Simulation summary

According to DFT (PBE), carbon incorporated on the nitrogen sublattice (C_N) in baddeleyite-type TaNO (site fraction 1/8) has a net spin moment of the cell of 0.962 μB and a largest spin moment on one atom of 0.142 μB.
According to WC, P substituting for O in TiO2-II in Pbcn (1 in 16) has a net spin moment of the cell of 1 μB and a largest spin moment on one atom of 0.208 μB.
According to DFT (r2SCAN), a neutral Zn vacancy in rock-salt ZnO in Fm-3m (32-atom cell) has a net spin moment of the cell of 2 μB and a largest spin moment on one atom of 0.125 μB.
According to DFT (PBE), cobalt incorporated on the silver sublattice (Co_Ag) (next to 3 F and 2 N) in monoclinic Ag2Nb2N3F3 in C2 (with 25% cobalt) has a net spin moment of the cell of 2 μB and a largest spin moment on one atom of 1.984 μB.
At the PBEsol+D3(BJ) level, germanium incorporated on the phosphorus sublattice (Ge_P) in trigonal Al2NP in P3m1 (site fraction 1/9) (remark: doubtful) shows a net spin moment of the cell of 0.015 μB and a largest spin moment on one atom of 0.001 μB.
According to DFT (PBEsol), aluminum incorporated on the tin sublattice (Al_Sn) in triclinic CuSnF6 in P-1 (site fraction 1/4) has a net spin moment of the cell of 5 μB and a largest spin moment on one atom of 0.902 μB.
According to DFT (PBE), a neutral tungsten-on-selenium antisite defect (W_Se) in 2H-WSe2 (24-atom simulation cell) (remark: doubtful: the moment doesn't fit the electron count, so bands are partly filled on this k-mesh) has a net spin moment of the cell of 1.655 μB and a largest spin moment on one atom of 0.843 μB.
According to PBE+D3(BJ), a neutral aluminum monovacancy (V_Al) (next to 1 Al and 3 Se) in rhombohedral ordered AlSe0.5S0.5 in R3m (28-atom simulation cell) has a net spin moment of the cell of 0.933 μB and a largest spin moment on one atom of 0.046 μB.
At the DFT (r2SCAN) level, a neutral Cr vacancy in O3-type NaCrS2 in R-3m (28-atom cell) shows a net spin moment of the cell of 15 μB and a largest spin moment on one atom of 2.933 μB.
At the r2SCAN+rVV10 level, Si substituting for Al in Sc2InAlO6 in R3 (1 in 4) (remark: doubtful) shows a net spin moment of the cell of 0.407 μB and a largest spin moment on one atom of 0.013 μB.
According to vdW-DF-C09, Pb substituting for Al (site 2 of 3) in Ga2Al3P4As in Cm (1 in 9) (remark: doubtful) has a net spin moment of the cell of 0.113 μB and a largest spin moment on one atom of 0.020 μB.
According to DFT (PBEsol), boron incorporated on the silicon sublattice (B_Si) in ε-FeSi (site fraction 1/16) has a net spin moment of the cell of 0.999 μB and a largest spin moment on one atom of 0.146 μB.
According to LAK, a neutral arsenic monovacancy (V_As) in trigonal Ga2AlP2As in P3m1 (24-atom simulation cell) has a net spin moment of the cell of 1 μB and a largest spin moment on one atom of 0.162 μB.
At the vdW-DF-cx level, a neutral zinc monovacancy (V_Zn) (site 2 of 4) in trigonal MgZn2O3 in P3m1 (36-atom simulation cell) (remark: doubtful: the moment doesn't fit the electron count, so bands are partly filled on this k-mesh) shows a net spin moment of the cell of 1.749 μB and a largest spin moment on one atom of 0.386 μB.
At the DFT (LDA) level, As substituting for S (site 2 of 3) in Sn4S7Se in R3m (1 in 14) (remark: doubtful: the moment doesn't fit the electron count, so bands are partly filled on this k-mesh) shows a net spin moment of the cell of 0.561 μB and a largest spin moment on one atom of 0.113 μB.
According to DFT (PBE), a neutral sodium monovacancy (V_Na) in cubic Na6CdCl8 in Fm-3m (30-atom simulation cell) (remark: doubtful) has a net spin moment of the cell of 1 μB.
According to DFT (PBE), a neutral Sc vacancy (site 3 of 3) in Y2Sc3InN6 in Pm (36-atom cell) (remark: doubtful: the moment doesn't fit the electron count, so bands are partly filled on this k-mesh) has a net spin moment of the cell of 1.5 μB and a largest spin moment on one atom of 0.170 μB.
At the DFT (r2SCAN) level, S substituting for Cl in YBi2O4Cl in P4/mmm (1 in 4) shows a net spin moment of the cell of 1 μB and a largest spin moment on one atom of 0.360 μB.
According to DFT (LDA), indium incorporated on the silicon sublattice (In_Si) in rhombohedral TiSiC2 in R3m (site fraction 1/7) (remark: doubtful) has a net spin moment of the cell of 0.000 μB and a largest spin moment on one atom of 0.000 μB.
According to BLYP, nitrogen incorporated on the oxygen sublattice (N_O) (4-fold site) in trigonal Ba2SrSn3O9 in P-3m1 (site fraction 1/18) has a net spin moment of the cell of 1.032 μB and a largest spin moment on one atom of 0.714 μB.
At the DFT (PBE) level, arsenic incorporated on the sulfur sublattice (As_S) (site 1 of 2) in hexagonal WSeS in P-6m2 (site fraction 1/12) (remark: doubtful) shows a net spin moment of the cell of 0.106 μB and a largest spin moment on one atom of 0.031 μB.
At the DFT (LDA) level, a Zn dopant on a B site (site 3 of 3) in AlBN2 in Cm (11.1% Zn) (remark: doubtful) shows a net spin moment of the cell of 0.997 μB.
According to DFT (PBEsol), ruthenium incorporated on the cobalt sublattice (Ru_Co) in hexagonal TiCoSi in P-62m (with 16.7% ruthenium) (remark: doubtful) has a net spin moment of the cell of 0.277 μB.
At the DFT (PBE) level, tantalum incorporated on the hafnium sublattice (Ta_Hf) in tetragonal ordered Hf0.5Zr0.5O2 in I41/a (site fraction 1/4) shows a net spin moment of the cell of 0.956 μB and a largest spin moment on one atom of 0.617 μB.